| formula | symmetry | system | method | remark | result |
|---|---|---|---|---|---|
| amorphous InGaZnO4 of low density (5.24 g/cm³) | - | O atom (bonded to 1 In and 3 Zn; to 3 Zn without the defect; 3.25 Å from the defect) at interstitial H (charge -1; as a hydroxyl; nearest metals Zn at 2.5 Å, Ga at 2.5 Å, In at 2.6 Å, In at 2.7 Å and Zn at 3.0 Å) | HSE06 on r²SCAN geometries | such values missed their lab check; a learned potential made the glass; metals trap two of the electrons, and in HSE06 such forms are almost never as stable as charge +1; includes a lasting rearrangement of the glass | quadrupole coupling C_Q of ¹⁷O 2.88 MHz |
| PhEt adsorbed on α-cristobalite SiO2(101) with 4.9 single silanols per nm² | - | not dissociated, surface concentration 0.61E14 cm-2 | r²SCAN+rVV10 | - | shortest nonbonded distance from adsorbate C to surface H 2.24 Å |
| amorphous HfO2 with 6.7 OH per nm² | - | reaction O-[C5H13O2Si]* + Hf(NEtMe)4 → O-Hf(NEtMe)3* + [C5H13O2Si]NEtMe* (Hf(NEtMe)4 = tetrakis(ethylmethylamido)hafnium) at a full inhibitor layer of trimethoxy(propyl)silane (bound by Si(nPr)(OMe)3 + H* → SiC5H13O2* + CH4O; 2.5 per nm²), less one molecule per cell,, 1.19 nm² cell | HSE06-D3(BJ)//r²SCAN+rVV10 | not checked against measurements; an unconfirmed saddle; crowded by its periodic images; one patch of a glass that a learned potential made | activation barrier (from the adsorbed state) 1.91 eV |
| elementary step CH2C(C)CCCH* + * → CH2C(C)C* + CHC* on Ru(10-15) | - | - | r²SCAN+rVV10//rev-vdW-DF2 | the same calculation in rev-vdW-DF2 missed its lab check | activation barrier from the adsorbed reactant 1.05 eV |
| Si in the symmetric tilt Σ3(112)/[1-10] GB of fcc Rh | - | 1 solute atom per 0.71 nm² | DFT-r2SCAN | only its sign was checked against measurements | Rice-Wang change in the work of separation per solute atom (negative if embrittling) (solute left where the cleavage finds it) -0.33 eV; change in the work of separation per area (solute left where the cleavage finds it) -0.07 J/m² |
| Mo(110) with half a monolayer of O adsorbed at three-fold hollows in a (2×1) pattern | - | surface Mo atom (bonded to O and 10 Mo, and to Cl of the adsorbate; 1.1 Å below the adsorbate-free surface's top heavy atom; one of 2 alike) beside reacted Si(nPr)Cl3 (split into C3H7Cl2Si (on O) and Cl (on Mo)), surface concentration Γ = 0.89 nm⁻² | PBEsol ΔSCF on r²SCAN+rVV10 geometries | its lab check passed, but had no case like this; other products may be lower | core-level Mo 3d5/2 binding energy (from the Fermi level, calibrated to one measured line) 228.06 eV; core-level Mo 3d5/2 binding-energy shift (relative to the substrate's own line) 0.16 eV |
| the gas-phase dissociative ionization e⁻ + BCl2(NMe2) → BCl(NMe2)⁺ + Cl + 2 e⁻ | - | - | PBE0-D3(BJ)//ωB97X-D3(BJ) | not checked against measurements | thermochemical threshold energy at 0 K 11.57 eV |
| cubic AlP | - | tin substitutional on aluminum | DFT-HSE06 | - | distance from the Sn atom to its nearest neighbour, P (charge +1) 2.48 Å; displacement of the Sn atom from the lattice site (charge +1) 0.03 Å |
| wurtzite GaN | P63mc, no. 186 | arsenic substitutional on nitrogen, defect charge +1, spin moment 1 μ_B, scattering by free carriers excluded, direction-averaged | r²SCAN + T-matrix and Boltzmann transport | this method missed its lab check on dopants that give free carriers; the defect's scattering is probably a little low; leaves out scattering by the defect's spin or reorientation; rough, as its electronic state depends on the k-points; sensitive to a small gap between the defect's levels | lattice thermal conductivity at 300 K (1e17 defects/cm³) 240 W/(m K); lattice thermal conductivity at 300 K (1e18 defects/cm³) 233 W/(m K); lattice thermal conductivity at 300 K (1e19 defects/cm³) 188 W/(m K); lattice thermal conductivity at 300 K (1e20 defects/cm³) 89.1 W/(m K) |
| Ir | Fm-3m | N migration by the interstitial mechanism, under 1 bar each of NH3 and H2, as if the solution stayed dilute and no compound formed | r²SCAN+rVV10 + harmonic transition-state theory on rescaled r²SCAN geometries and vibrations | the same calculation in r2SCAN missed its lab check on diffusivities | log10 of the permeability in atoms/(m s) (100 °C) -55.2; log10 of the permeability in atoms/(m s) (400 °C) -19.9; log10 of the permeability in atoms/(m s) (800 °C) -3.4 |
| amorphous In-Ga-Zn oxide (In:Ga:Zn = 1:3:2) | - | In atom (bonded to 5 O; 3.94 Å from the defect) at an O vacancy (charge 0; the missing O was bonded to 3 Ga; nearest metals Ga at 1.4 Å, Ga at 1.6 Å, Ga at 3.3 Å, Zn at 3.3 Å and Zn at 3.3 Å) | DFT-r2SCAN | not checked against measurements; a learned potential made the glass; with the core hole its sign may differ | initial-state In 1s binding-energy shift (relative to its element's mean in the defect-free film) 0.21 eV; initial-state In 1s binding-energy shift (relative to the same atom without the defect) 0.09 eV |
| isolated slab with 6 metal-atom layers built from bulk P42/nmc ZrO2 in the (110) orientation | - | Miller indices referred to a 3.6 × 3.6 × 5.2 Å cell, 3 H2O adsorbed per 26 Å² surface cell on each side | r²SCAN+rVV10 | not checked against measurements; some molecules are loosely bound and turn easily; sensitive to the arrangement of H; the k-mesh can miss a band edge | electron affinity (from the bulk band edge, mean of both faces) 1.60 eV |